Calculated properties

| crystal | symmetry | case | theory | remark | result |
|---|---|---|---|---|---|
| wurtzite ZnO | P63mc | Ag on Zn's site next to a vacancy of Zn, in its lowest form at each charge | r2SCAN meta-GGA | not checked against measurements | relaxation volume (charge -1, Fermi level at the valence band top) 0.5 Å³; relaxation volume (charge -1, Fermi level at the conduction band bottom) -1.2 Å³; slope of the formation energy with tensile biaxial strain in the (001) plane (charge -1, Fermi level at the valence band top) -9 meV/%; slope of the formation energy with tensile strain under uniaxial stress along [100] (charge -1, Fermi level at the valence band top, minimum over orientations) -30 meV/%; slope of the formation energy with tensile strain under uniaxial stress along [100] (charge -1, Fermi level at the valence band top, maximum over orientations) 11 meV/% |
| bixbyite indium oxide | - | complex of carbon incorporated on the oxygen sublattice and germanium incorporated on the indium sublattice, energetically preferred configuration in each charge state | r2SCAN meta-GGA | not checked against measurements | relaxation volume (charge +3, Fermi level at the valence band top) 10.4 Å³; relaxation volume (charge +3, Fermi level at the conduction band bottom) 26.6 Å³; slope of the formation energy with tensile biaxial strain in the (001) plane (charge +3, Fermi level at the valence band top, minimum over orientations) -132 meV/%; slope of the formation energy with tensile biaxial strain in the (001) plane (charge +3, Fermi level at the valence band top, maximum over orientations) -70 meV/%; slope of the formation energy with tensile strain under uniaxial stress along [110] (charge +3, Fermi level at the valence band top, minimum over orientations) -132 meV/%; slope of the formation energy with tensile strain under uniaxial stress along [110] (charge +3, Fermi level at the valence band top, maximum over orientations) 85 meV/% |
| anatase TiO2 | I41/amd | N on O's site next to Y on Ti's site, in its lowest form at each charge | DD-r2SCAN | the pair may not be bound; not checked against measurements | relaxation volume (charge -2, Fermi level at the valence band top) 18.7 Å³; relaxation volume (charge -2, Fermi level at the conduction band bottom) 19.1 Å³; slope of the formation energy with tensile biaxial strain in the (001) plane (charge -2, Fermi level at the valence band top) -273 meV/%; slope of the formation energy with tensile strain under uniaxial stress along [100] (charge -2, Fermi level at the valence band top, minimum over orientations) -127 meV/%; slope of the formation energy with tensile strain under uniaxial stress along [100] (charge -2, Fermi level at the valence band top, maximum over orientations) -92 meV/% |
| cubic gallium phosphide | - | gold incorporated on the gallium sublattice, energetically preferred configuration in each charge state | r2SCAN meta-GGA | the spin is unsure; not checked against measurements | relaxation volume (charge 0) 2.6 Å³; slope of the formation energy with tensile biaxial strain in the (001) plane (charge 0, minimum over orientations) -54 meV/%; slope of the formation energy with tensile biaxial strain in the (001) plane (charge 0, maximum over orientations) 2 meV/%; slope of the formation energy with tensile strain under uniaxial stress along [110] (charge 0, minimum over orientations) -65 meV/%; slope of the formation energy with tensile strain under uniaxial stress along [110] (charge 0, maximum over orientations) 12 meV/% |